Computed values

| compound | symmetry | functional | formation enthalpy [eV atom⁻¹] |
|---|---|---|---|
| Al15PdY16O48 | No. 2 | r2SCAN0 | -3.6 |
| BeCu2SiS4 | No. 121 | HSE06 | -0.7 |
| Bi3Te4 | No. 166 | r2SCAN+D4 | -0.2 |
| Li4AlSbO6 | C2 | r²SCAN | -2.3 |
| Rh6Sc2P | No. 225 | PBEsol | -0.8 |
| Pd7Au | Fm-3m | r²SCAN | 0.0 |
| RuBi15Y16O48 | No. 1 | r²SCAN | -2.5 |
| Sc3O4Br | Cmcm | r²SCAN | -3.5 |
| Bi2O2Te | No. 139 | HSE06 | -0.8 |
| L-SbOF | - | r²SCAN | -1.9 |
| ThNd2Si4 | No. 71 | r²SCAN | -0.8 |
| Mo2O3 | No. 167 | r2SCANh | -1.9 |
| Ga8TlPd16Zr7 | No. 225 | r²SCAN | -0.7 |
| NbPbSe2 | No. 194 | r2SCAN+rVV10 | -0.8 |
| V3Fe2CuO12 | No. 2 | r2SCAN+U | -1.9 |
| La36NbW5O72 | P-1 | PBEsol | -3.3 |